Compound, Symmetry, Theory, Remark, Formation energy from the elements [eV/atom]
Sc3HfPd4, R-3m, r2SCAN+SOC, doubtful: it includes the strain energy of another functional's geometry, -0.85